First-principles data

I-4 ZnIn2Te4(100) on Cmcm SnSe(010) | r²SCAN+rVV10 with HSE06 band edges | valence band offset Ev(ZnIn2Te4) − Ev(SnSe): -1.38 eV | conduction band offset Ec(ZnIn2Te4) − Ec(SnSe): -0.421 eV
P-3m1 HfS2(0001) on I4/mmm Rb2HgO2(101) | r²SCAN+rVV10 with HSE06 band edges | valence band offset Ev(HfS2) − Ev(Rb2HgO2): -0.891 eV | conduction band offset Ec(HfS2) − Ec(Rb2HgO2): -2.44 eV
InNbO4(010) (P2/c)/AlN(11-20) (P63mc) heterostructure | r²SCAN+rVV10 with HSE06 band edges | valence band offset Ev(InNbO4) − Ev(AlN): -0.980 eV | conduction band offset Ec(InNbO4) − Ec(AlN): -1.75 eV
YNiSb(110) (F-43m)/Cs2P3(111) (Fmmm) heterostructure, coincidence cell 2 | r²SCAN+rVV10 with HSE06 band edges | valence band offset Ev(YNiSb) − Ev(Cs2P3): 0.801 eV | conduction band offset Ec(YNiSb) − Ec(Cs2P3): -0.187 eV
GeTe(110) (Fm-3m)/CuInO2(01-12) (R-3m) heterostructure | r²SCAN+rVV10 with HSE06 band edges | valence band offset Ev(GeTe) − Ev(CuInO2): 1.40 eV | conduction band offset Ec(GeTe) − Ec(CuInO2): -0.00636 eV
MoTe2(0001) (P63/mmc)/WS2(0001) (P63/mmc) heterostructure | r²SCAN+rVV10 with HSE06 band edges | valence band offset Ev(MoTe2) − Ev(WS2): 0.161 eV | conduction band offset Ec(MoTe2) − Ec(WS2): -0.134 eV
Cmce KO(111) on P-1 In4Sn3O12(001) | r²SCAN+rVV10 with HSE06 band edges | valence band offset Ev(KO) − Ev(In4Sn3O12): 2.01 eV | conduction band offset Ec(KO) − Ec(In4Sn3O12): 3.46 eV
WS2(0001) (P63/mmc)/CuAlO2(11-20) (R-3m) heterostructure | r²SCAN+rVV10 with HSE06 band edges | valence band offset Ev(WS2) − Ev(CuAlO2): 0.00939 eV | conduction band offset Ec(WS2) − Ec(CuAlO2): -1.98 eV